low-density amorphous structure of InGaZnO4 at 5.24 grams per cubic centimetre, O atom (bonded to 2 In and 2 Zn; to 1 In and 2 Zn without the defect; 3.17 Å from the defect) at an O vacancy (charge +2; the missing O was bonded to 3 In and 1 Zn; nearest metals In at 2.4 Å, In at 2.6 Å, Zn at 2.8 Å, In at 3.2 Å and Zn at 3.3 Å) by r2SCAN (remark: such values missed their lab check; a learned potential made the glass; includes a lasting rearrangement of the glass) -> C_Q (e²qQ/h) of ¹⁷O 1.87 MHz, quadrupolar asymmetry 0.15